DFT results

crystal; space group; system; theory; remark; result
HfTi2Al2; -; (100) thin film, roughly 7 angstroms thick, using the ordered phase's crystallographic axes, outermost aluminum atoms replaced by magnesium; DFT-HSE06; -; "spin polarization near EF 8.41 %; largest local magnetic moment (spin contribution) 1.218 Bohr magnetons"
barium chromate(V) (Ba3Cr2O8); R-3m; La substituting for Ba (6-fold site), substitution level 1/6; r2SCAN+rVV10; -; "spin polarization near EF 99.96 %; total spin magnetic moment of the cell 5 Bohr magnetons; largest local magnetic moment (spin contribution) 1.248 Bohr magnetons"
NiCu5 (11-20); P-3m1; thickness t = 3.8 Å; HSE12s; -; "spin polarization near EF -1.32 %; largest local magnetic moment (spin contribution) 1.029 Bohr magnetons"
Ti4CrCN4; C2/m; -; r2SCAN+rVV10; not the ground state; "spin polarization near EF 6.74 %; largest local magnetic moment (spin contribution) 2.383 Bohr magnetons"
AuCr4GaS8; F-43m; Co substituting for Au, substitution level 1/4; DFT-HSE06; "not the ground state; doubtful"; spin polarization near EF -29.39 %
Mo3VS6Se2; Cm; neutral V interstitial, 24-atom cell; OFR2; -; "spin polarization near EF 11.05 %; total spin magnetic moment of the cell 2.695 Bohr magnetons; largest local magnetic moment (spin contribution) 2.105 Bohr magnetons"
Co2FeSi; Fm-3m; W substituting for Fe, 1 in 8; DFT-r2SCAN; doubtful; spin polarization near EF -5.59 %
ScRuFe2C; P4/mmm; neutral Ru-site vacancy, 30-atom host supercell; DFT-r2SCAN; -; "spin polarization near EF -52.57 %; total spin magnetic moment of the cell 22.56 Bohr magnetons; largest local magnetic moment (spin contribution) 2.343 Bohr magnetons"
Nb2Co3Cu; R-3m; neutral Cu-site vacancy, 24-atom host supercell; DFT-HSE06; -; "spin polarization near EF 11.77 %; largest local magnetic moment (spin contribution) 2.069 Bohr magnetons"
Ti2Sn; P63/mmc; Er substituting for Sn, dopant: Er, 25%; DFT-r2SCAN; -; "spin polarization near EF -11.20 %; total spin magnetic moment of the cell 3.018 Bohr magnetons; largest local magnetic moment (spin contribution) 2.880 Bohr magnetons"
Fe2Ga2S5; -; In substituting for Fe in a sheet, substitution level 1/8; TM; not the ground state; "spin polarization near EF -50.47 %; total spin magnetic moment of the cell 25.99 Bohr magnetons; largest local magnetic moment (spin contribution) 3.378 Bohr magnetons"
Sc2Ni9Ga; P4/mmm; Cu substituting for Ni (site 3 of 4), 1 in 36; DFT-r2SCAN; -; spin polarization near EF -49.58 %